Calculated properties

formula & space group & system & theory & remark & substitution energy [eV] \\
\hline
Fe$_{9}$Co$_{7}$ & Pm$\bar{3}$m & substitutional aluminum impurity at the cobalt site (site 3 of 3), 1 in 14 & PBE & - & -0.28 \\
ZrTiNbN3 & I4mm & V substituting for Ti, 1 in 5 & PBE & doubtful: it includes the strain energy of another functional's geometry & 1.57 \\
ordered Hf$_{0.25}$Zr$_{0.5}$Ti$_{0.25}$O$_{2}$ & Pm & substitutional bismuth impurity at the titanium site, 1 in 4 & vdW-DF-C09 & doubtful: it includes the strain energy of another functional's geometry & 7.32 \\
AlBN$_{2}$ & - & substitutional silicon impurity at the boron site in a sheet, 1 in 8 & LDA & - & 1.69 \\
TaSiC$_{2}$ & P3m1 & substitutional titanium impurity at the tantalum site (site 1 of 2), under +1.5% of biaxial strain in the (0001) plane (on the ordered crystal's own axes), 1 in 8 & PBE & - & -0.69 \\
ordered ZrGe$_{0.5}$Si$_{0.5}$O$_{4}$ & I$\bar{4}$ & substitutional yttrium impurity at the zirconium site (site 1 of 2), 1 in 4 & PBE & - & 1.91 \\
cubic BaSnO3 & Pm-3m & Nb substituting for Sn, 1 in 8 & PBEsol & doubtful & -3.73 \\
InAlO$_{3}$ & P6$_{3}$/mmc & substitutional silicon impurity at the aluminum site, 1 in 6 & PBE & - & 2.59 \\
ordered In$_{0.25}$Ga$_{0.25}$Al$_{0.5}$N & P$\bar{4}$2m & substitutional silicon impurity at the aluminum site, 1 in 8 & PET-OMat-S (machine-learned potential) & - & 0.87 \\
LiSbSe$_{2}$ & - & substitutional chlorine impurity at the selenium site (6-fold site) in a sheet, 1 in 16 & PBE+D3(BJ) & doubtful: it includes the strain energy of another functional's geometry & -0.77 \\
WReO6 & Fm-3m & Ta substituting for W, 1 in 4 & r2SCAN & doubtful & -1.79 \\
ordered AlSb$_{0.25}$As$_{0.75}$ & P$\bar{4}$3m & substitutional tin impurity at the antimony site, 1 in 4 & PET-OMat-S (machine-learned potential) & - & 1.31 \\
AlB2-type VB2 & P6/mmm & Mn substituting for V, 1 in 8 & r2SCAN+rVV10 & doubtful & 1.68 \\
NbMoN$_{2}$ & P$\bar{6}$m2 & substitutional tungsten impurity at the molybdenum site, 1 in 9 & LDA & doubtful: it includes the strain energy of another functional's geometry & 0.36 \\
wurtzite aluminum nitride & P6$_{3}$mc & substitutional magnesium impurity at the aluminum site, 1 in 18 & PET-OMat-S (machine-learned potential) & - & 2.56 \\
SnSb$_{2}$Te$_{4}$ & - & substitutional thallium impurity at the tin site in a sheet, under +1% of biaxial strain in its plane, 1 in 4 & PBEsol & - & 0.53 \\
Ca$_{3}$PbF$_{8}$ & Cmmm & substitutional oxygen impurity at the fluorine site (next to 3 Ca, 6 F and 1 Pb), 1 in 16 & SevenNet-l3i5 (machine-learned potential) & - & 3.69 \\
ordered AlP$_{0.5}$As$_{0.5}$ & R3m & substitutional tin impurity at the aluminum site (next to 1 As and 3 P), 1 in 14 & PBE+D3 & - & 1.98 \\
ordered GaTe$_{0.5}$Se$_{0.25}$S$_{0.25}$ & P3m1 & substitutional germanium impurity at the gallium site (site 1 of 4), 1 in 16 & r2SCAN & doubtful: it includes the strain energy of another functional's geometry & 1.51 \\
t-hafnium oxide & - & substitutional lanthanum impurity at the hafnium site, under +0.75% of biaxial strain in the (001) plane, 1 in 8 & PBEsol & doubtful: it includes the strain energy of another functional's geometry & 2.87 \\
Se & Pbam & Cl substituting for Se, 1 in 32 & RPBE & doubtful: it includes the strain energy of another functional's geometry & -0.13 \\
ordered Sn$_{1.5}$Ge$_{1.5}$N$_{4}$ & P$\bar{6}$ & substitutional bismuth impurity at the tin site, 1 in 6 & PBEsol & - & 2.75 \\
Al$_{3}$P$_{2}$As & P1 & substitutional germanium impurity at the arsenic site (site 1 of 2), 1 in 4 & SevenNet-0 (machine-learned potential) & - & 1.11 \\
PbCdSeTe & R3m & substitutional antimony impurity at the selenium site, 1 in 7 & MACE-MPA-0 (machine-learned potential) & - & 1.36 \\
SnSi$_{2}$Ge$_{3}$ & P3m1 & substitutional gallium impurity at the tin site, 1 in 4 & PBE & - & -0.38 \\
HfMo2 & Fd-3m & Ti substituting for Hf, 1 in 8 & PET-OMat-S (machine-learned potential) & - & 0.55 \\
C15 CaIr$_{2}$ & Fd$\bar{3}$m & substitutional platinum impurity at the iridium site, 1 in 16 & revTPSS & doubtful: it includes the strain energy of another functional's geometry & -0.79 \\
argutite (germanium dioxide) & - & substitutional phosphorus impurity at the oxygen site, 1 in 16 & r2SCAN & doubtful: it includes the strain energy of another functional's geometry & 7.40 \\
Ga$_{2}$AlSb$_{3}$ & P1 & substitutional zinc impurity at the gallium site (site 2 of 4), 1 in 8 & AM05 & doubtful: it includes the strain energy of another functional's geometry & 0.78 \\
stishovite (silica) & P4$_{2}$/mnm & substitutional fluorine impurity at the oxygen site, 1 in 16 & LDA & - & 4.86 \\
Ba$_{2}$TiNbO$_{6}$ & P4/mmm & substitutional lanthanum impurity at the barium site, 1 in 6 & PBEsol & doubtful: it includes the strain energy of another functional's geometry & -0.16 \\
bct tin & I4/mmm & substitutional arsenic dopant, 1 in 32 & r2SCAN & doubtful: it includes the strain energy of another functional's geometry & -0.96 \\